Computed values

Q: What does PBEsol give for BiSb3Te6 (010) [P21/m] (6.4-Å-thick slab)?
A: The electron affinity χ is 4.25 eV.

Task: estimate the HISS+SOC result for a sheet of HfTiSnS6.
Answer: theoretical largest Eg near the Fermi energy 1.750 eV and theoretical E_gap (HOMO-LUMO) 1.750 eV

Task: estimate the HSEsol result for Hf5TiN5 [C2/m].
Answer: theoretical energy band gap 0.00 eV

Task: estimate the WC result for Hf substituting for Ti in Ti2GaC MAX phase [P63/mmc] (1 in 16).
Answer: electronic density of states near the Fermi level (within about 0.4 eV) 0.386 states/eV per atom